| compound | space group | theory | result |
|---|---|---|---|
| MnLiK₂Cl₅ | Cmc2₁, #36 | HSE06 | magnitude of the largest Mn magnetic moment within atomic spheres 4.40 μ_B |
| CrCu₃Rb₂F₁₂ | C2/m, #12 | HSE06 | magnitude of the largest Cr magnetic moment within atomic spheres 2.38 μ_B; magnitude of the largest Cu magnetic moment within atomic spheres 1.08 μ_B; magnitude of the largest F magnetic moment within atomic spheres 0.14 μ_B |
| UCaNa₂F₈ | I4̄m2, #119 | HSE06 | magnitude of the largest U magnetic moment within atomic spheres 1.71 μ_B |
| BiNi2SbO6 | R3 | HSE06 | magnitude of the largest Ni magnetic moment within atomic spheres 1.71 μ_B |
| MoBr2Cl3 | P-1 | HSE06 | magnitude of the largest Mo magnetic moment within atomic spheres 0.69 μ_B |
| NbZnSr₂O₆ | R3̄, #148 | HSE06 | magnitude of the largest O magnetic moment within atomic spheres 0.15 μ_B; magnitude of the largest Zn magnetic moment within atomic spheres 0.13 μ_B |
| CrCuKF₆ | P2₁/c, #14 | HSE06 | magnitude of the largest Cr magnetic moment within atomic spheres 2.41 μ_B; magnitude of the largest Cu magnetic moment within atomic spheres 0.83 μ_B |
| Ti3NbV2(PO4)6 | R3 | HSE06 | magnitude of the largest V magnetic moment within atomic spheres 2.34 μ_B; magnitude of the largest Ti magnetic moment within atomic spheres 0.70 μ_B |